Calculations on Mg4Al (space group Immm) with r2SCAN yield an average DOS within approximately ±0.2 eV of the Fermi level of 0.370 states/eV per atom, a polycrystalline shear modulus in the Voigt-Reuss-Hill approximation of 27.91 GPa, an E_Hill of 69.56 GPa, a Poisson's ratio ν_H in the Hill approximation of 0.246, a longitudinal sound speed in the polycrystalline material of 6.514 km s⁻¹ and an isotropic aggregate V_S of 3.781 km s⁻¹. Calculations on ordered In0.5Ga0.5P0.5Sb0.25As0.25 (space group P2) with sX-LDA yield a calculated lowest direct band-gap energy E_dir of 0.230 eV. With r2SCAN, we obtain for TiNb2Mo3 (space group Cmm2) a V/N of 16.5 A^3/atom. Calculations on SrGeF6 (space group R-3) with HSE06 yield an elastic stiffness c33 of 26.17 GPa, an elastic stiffness c44 of 12.69 GPa, a Poisson's ratio ν_H in the Hill approximation of -0.072, a longitudinal sound speed in the polycrystalline material of 2.465 km s⁻¹, an isotropic aggregate V_S of 1.801 km s⁻¹ and a θ_D from the mean sound velocity of 220.4 K. With MS-B86bl, we obtain for ordered Sr0.5Ca0.5GeTe0.5S1.5 (space group Pm) a conduction-band effective mass of 0.66 m₀. Calculations on ordered Ba0.5Sr0.5SnN2 (space group I-4) with r2SCAN yield a conduction-band effective mass of 0.27 m₀. Calculations on HfSi7 (space group Fm-3m) with rev-vdW-DF2 yield an average DOS within approximately ±0.2 eV of the Fermi level of 0.400 states/eV per atom. Calculations on Ca3GeN3 (space group R-3) with PBEsol yield an elastic stiffness c13 of 46.44 GPa, an elastic stiffness c33 of 133.7 GPa, an elastic stiffness c44 of 54.20 GPa, a Poisson's ratio ν_H in the Hill approximation of 0.224, a longitudinal sound speed in the polycrystalline material of 6.591 km s⁻¹ and an isotropic aggregate V_S of 3.930 km s⁻¹.